First-principles data

Formula  Symmetry  Case  Functional  Remark  Theoretical band gap E$_g$ [eV]  expt.
InPd$_2$Zr$_2$P  I$\bar{4}$2d, no. 122  -  WC  -  0.48  -
RuMn$_3$Hf$_2$  R$\bar{3}$m, no. 166  -  DFT (r2SCAN)  -  0.00  -
Mo$_4$WSi$_3$  I4/mcm, no. 140  -  DFT (r2SCAN)  -  0.00  -
Cd3SnZnTe5  R3m  -  HISS  -  0.00  -
Th$_2$NAsO  P1, no. 1  -  DFT (r2SCAN)  -  1.03  -
MnS6F2  C2/m  -3.6% biaxial strain in the (010) plane, other dimensions held  r2SCAN+rVV10  -  1.41  -
CuAu-type PtNi  -  under biaxial strain of +2.4% in the (100) plane  hybrid DFT (HSE06)  -  0.00  unstrained Pt0.5Ni0.5 (alloy, disordered fcc, Fm-3m): band gap = 0 eV (a metal, no gap)
CS2  Pnma  -  HSE06+D3  -  4.17  -
AuPd$_5$Sb  P4/mmm, no. 123  -  hybrid DFT (HSE06)  -  0.00  -
PbRb$_2$Br$_4$  C2/m, no. 12  using the Rb$_2$PbI$_4$ cell parameters  hybrid DFT (HSE06)  -  3.50  -
Al$_3$In$_5$P$_4$Sb$_4$  R3m, no. 160  under biaxial strain of -0.8% in the (0001) plane  HSEsol  -  0.25  -
MgRb$_2$GeS$_4$  I$\bar{4}$2m, no. 121  -  B1WC  -  4.12  -
Co5Cu2Al7  P4/mmm  -  DFT (LDA)  -  0.00  -
Co$_3$NiSi$_8$  Cmmm, no. 65  under biaxial strain of -2.4% in the (001) plane  DFT-PBEsol  -  0.00  -
VFeAu4  Cmmm  -  DFT-PBEsol  doubtful  0.00  -
VCrCa$_2$O$_6$  C2/m, no. 12  using the Ca$_2$CrTaO$_6$ cell parameters  PBEsol+DMFT  -  1.68  -
cristobalite-type GeO$_2$  P4$_1$2$_1$2, no. 92  [110] axis strained by -2.4%, remaining dimensions unchanged  DFT (r2SCAN)  -  4.20  unstrained GeO2 (rutile, P42/mnm): band gap = 4.68 eV
Pt$_2$Hf$_2$S$_3$Se$_5$  P3m1, no. 156  -  DFT (LDA)  -  0.16  -
Ag$_3$CrTe$_4$  P$\bar{4}$3m, no. 215  using the CrAg$_3$Se$_4$ cell parameters  TASK  -  0.00  -
SnGa$_4$Sb$_2$Te  Fmm2, no. 42  under biaxial strain of +0.8% in the (001) plane  r2SCAN+D3(BJ)  doubtful: so small a gap may close between the k-points  0.03  -
EuGe2-type BaSi$_2$  -  -  LDA (VWN)+SOC  -  0.00  BaSi2 (orthorhombic BaSi2 type, Pnma): band gap = 1.3 eV (300 K, indirect)
AuNi$_4$La$_2$Si$_3$  P$\bar{4}$m2, no. 115  -  WC  -  0.00  -
MgVF6  C2/m  -2% biaxial strain in the (100) plane  HISS  -  3.62  -
La3Au2Si4  C2/m  -  hybrid DFT (HSE06)  -  0.00  -
BiCaCsBr$_6$  P$\bar{3}$1m, no. 162  -  DFT-PBEsol  -  1.15  -
AgCu3S2  R-3m  -  r2SCAN-L  -  0.00  -
MnRuIrMgC  Pmmm, no. 47  -  DFT (LDA)  not the ground state  0.00  -
NbZrGe  P4/nmm, no. 129  -  hybrid DFT (HSE06)  -  0.00  -
Ir$_4$V$_2$Ti$_2$ScY  C222, no. 21  biaxially strained by -4.5% in the (001) plane, cell otherwise fixed  hybrid DFT (HSE06)  -  0.00  -
C$_4$H$_{10}$F$_4$SiS$_2$  P2$_1$/c, no. 14  -  r2SCAN+rVV10+SOC  -  5.55  -
Cs2KRbMg2Cd2Sb4  Fmm2  +2.4% uniaxial strain along [100]  TASK  -  1.17  -
perovskite ZnKF$_3$  -  -  DFT (r2SCAN)  -  4.58  -